DFT results

PET-OMat-S (machine-learned potential) gives PdNi₂ (space group Immm) a Voigt–Reuss–Hill shear modulus of 67.43 GPa, a VRH Young's modulus of 180.5 GPa, a VRH Poisson's ratio of 0.338, a vL (polycrystal) of 5.258 km/s, a shear sound speed (polycrystalline) of 2.599 km/s and a θD from elastic constants of 375.2 K.
LDA gives boron monoarsenide (space group P6̄m2) a Voigt–Reuss–Hill shear modulus of 41.09 GPa, a VRH Young's modulus of 101.6 GPa, an elastic stiffness coefficient c11 of 364.0 GPa, an elastic stiffness coefficient c12 of 112.6 GPa and an elastic stiffness coefficient c13 of 0.76 GPa. Experiment gives BAs (cubic, F-43m) a Young's modulus of 388 GPa (single crystal). Experiment gives BAs (zincblende, F-43m) a shear modulus of 128 GPa (single crystal, averaged).